conversion of the ring species cyclo[CCHCH(O)CHCH]* to cyclo[CCCHCH(O)CH]* with release of H* onto Rh(100) was studied in harmonic transition-state theory on optB88-vdW//rev-vdW-DF2 (remark: the same calculation in rev-vdW-DF2 missed its lab check on barriers), where its log10 k<sub>fwd</sub> (s⁻¹) at 200 °C equals 7.6, its log10 k<sub>fwd</sub> (s⁻¹) at 300 °C equals 8.6, its log10 k<sub>fwd</sub> (s⁻¹) at 400 °C equals 9.4 and its log10(k<sub>rev</sub>/s⁻¹) at 300 °C, per site at unit coverages equals 8.8.
AlCl₂I* → AlClI* + Cl* on Al/Cu-terminated θ-CuAl₂(101) was studied in harmonic transition-state theory on r²SCAN+rVV10//rev-vdW-DF2 (remark: the same calculation in rev-vdW-DF2 missed its lab check on barriers), where its log10 k<sub>fwd</sub> (s⁻¹) at 200 °C equals 11.9, its log10 k<sub>fwd</sub> (s⁻¹) at 300 °C equals 12.1, its log10 k<sub>fwd</sub> (s⁻¹) at 400 °C equals 12.2, its log10(k<sub>rev</sub>/s⁻¹) at 300 °C, per site at unit coverages equals 11.4 and its log10 of the reaction probability per gas-surface collision at 300 °C equals 0.0.
the reaction NH<sub>2</sub>* + O* → NH* + OH* on Mo/Si-terminated tetragonal MoSi<sub>2</sub>(110) was studied in harmonic transition-state theory on optB88-vdW//rev-vdW-DF2 (remark: the same calculation in rev-vdW-DF2 missed its lab check on barriers), where its log10 of the forward rate constant in s⁻¹ at 200 °C, per site at unit coverages equals 2.4, its log10 of the forward rate constant in s⁻¹ at 300 °C, per site at unit coverages equals 4.2, its log10 of the forward rate constant in s⁻¹ at 400 °C, per site at unit coverages equals 5.6 and its log10(k<sub>rev</sub>/s⁻¹) at 300 °C, per site at unit coverages equals 5.2.
Within harmonic transition-state theory on rev-vdW-DF2, SiH<sub>3</sub>N(CH<sub>3</sub>)<sub>2</sub>* dissociating into SiH<sub>2</sub>N(CH<sub>3</sub>)<sub>2</sub>* and H* on Ni/Si-terminated NiSi (111) precovered with 1.9 1-dimethylamino-2-propoxide per square nanometre (1.54 nm² cell, dmap: 1-dimethylamino-2-propoxide) (remark: this method missed its lab check on clean surfaces' barriers; an adsorbed state may be short-lived; the layer has a lower arrangement that the search missed; may be too fast, as any rise to the separated fragments isn't counted) is found to have a log10 k<sub>fwd</sub> (s⁻¹) at 200 °C of 12.0, a log10 k<sub>fwd</sub> (s⁻¹) at 300 °C of 12.2 and a log10 k<sub>fwd</sub> (s⁻¹) at 400 °C of 12.3.
the reaction Ni(Me-amd)* → Ni(CH3NC(CH3)NCH2)* + H* on Al-terminated Ni2Al3(10-11) (Me-amd: N,N'-dimethylacetamidinate) was studied in harmonic transition-state theory on RPBE//rev-vdW-DF2 (remark: the barrier may be too low, as DFT didn't follow the whole path), where its log10 k<sub>fwd</sub> (s⁻¹) at 200 °C equals 6.3, its log10 k<sub>fwd</sub> (s⁻¹) at 300 °C equals 7.4, its log10 k<sub>fwd</sub> (s⁻¹) at 400 °C equals 8.3 and its log10(k<sub>rev</sub>/s⁻¹) at 300 °C, per site at unit coverages equals 5.5.
Within harmonic transition-state theory on RPBE//rev-vdW-DF2, the reaction Hf(CH3O)(MeCp)(CH3)* → Hf(CH3O)(MeCp)* + CH3* on Hf/N-terminated HfN(100) (remark: the saddle has no imaginary mode on a rigid slab) is found to have a log10 k<sub>fwd</sub> (s⁻¹) at 200 °C of 6.6, a log10 k<sub>fwd</sub> (s⁻¹) at 300 °C of 7.7, a log10 k<sub>fwd</sub> (s⁻¹) at 400 °C of 8.4 and a log10(k<sub>rev</sub>/s⁻¹) at 300 °C, per site at unit coverages of 6.1.
the bond-breaking step H<sub>2</sub>O* → OH* + hydrogen adatom on ruthenium (0001) with a preadsorbed CO density of 9.8 nm⁻² (A = 1.02 nm²) was studied in harmonic transition-state theory on r²SCAN+rVV10//rev-vdW-DF2 (remark: the same calculation in rev-vdW-DF2 missed its lab check on clean surfaces' barriers), where its log10 k<sub>fwd</sub> (s⁻¹) at 200 °C equals -0.5, its log10 k<sub>fwd</sub> (s⁻¹) at 300 °C equals 1.9, its log10 k<sub>fwd</sub> (s⁻¹) at 400 °C equals 3.6 and its log10(k<sub>rev</sub>/s⁻¹) at 300 °C, per site at unit coverages equals 0.4.
Within harmonic transition-state theory on RPBE//rev-vdW-DF2, the dissociation step *Ru(C<sub>2</sub>H<sub>5</sub>)Cl(CO)<sub>3</sub> → *RuCl(CO)<sub>3</sub> + *C<sub>2</sub>H<sub>5</sub> on the (110) facet of RuAl terminated by both Al and Ru (remark: a ligand is bound by another atom than usual) is found to have a log10 k<sub>fwd</sub> (s⁻¹) at 200 °C of -4.4, a log10 k<sub>fwd</sub> (s⁻¹) at 300 °C of -1.3 and a log10 k<sub>fwd</sub> (s⁻¹) at 400 °C of 0.9.